DFT results

Y₃Te₄ [Pbam] by r2SCAN+rVV10 → bulk modulus 40 GPa
CsSc₃Te₄ [P3̄m1] by r²SCAN → bulk modulus 42 GPa
Ag₃₂Sn₇RuSe₃₂ [Cm] by r2SCAN+rVV10 → bulk modulus 41 GPa
In₂S₅ [C2/m] by r2SCAN+rVV10 → bulk modulus 36 GPa
LuTa₃O₉ [P2₁/m] by r²SCAN → bulk modulus 218 GPa
Mo₅Sb₄ [I4/m] by r2SCAN+rVV10 → bulk modulus 126 GPa
Pt₉Ag₁₇Hg [R3m] by r²SCAN → bulk modulus 152 GPa
BiGaTe₂ [R3m] by r2SCAN+rVV10 → bulk modulus 25 GPa
Ca₂MgZn₂ [Immm] by r²SCAN → bulk modulus 37 GPa
Ga₂BiAs [P4̄m2] by r2SCAN+rVV10 → bulk modulus 57 GPa
CaMg4Zn [Pmma] by r²SCAN → bulk modulus 37 GPa
alpha-TiAu by PBEsol → bulk modulus 163 GPa
La₂Pd₄GaGe₃ [P4̄m2] by r²SCAN → bulk modulus 116 GPa
GaSiO₃ [P3̄1m] by r²SCAN → bulk modulus 159 GPa
LaAsTe [Pnma] by r²SCAN → bulk modulus 61 GPa
Cu₆ZnGe [Pmm2] by r²SCAN → bulk modulus 147 GPa
Pd₃Au₅ [P4̄m2] by r²SCAN → bulk modulus 166 GPa
Ti₅Re₄Zn [R3̄m] by r²SCAN → bulk modulus 210 GPa
BaLa₂Te₄ [Pnma] by r²SCAN → bulk modulus 34 GPa
CuAu3 [I4/mmm] by r²SCAN → bulk modulus 155 GPa
praseodymium disilicide (PrSi₂) [I4₁/amd] by r²SCAN → bulk modulus 84 GPa
V₂GaC MAX phase by r²SCAN → bulk modulus 189 GPa
ZnTeO4 [Cmmm] by r²SCAN → bulk modulus 146 GPa
Ta₄Ru [R3̄m] by r²SCAN → bulk modulus 231 GPa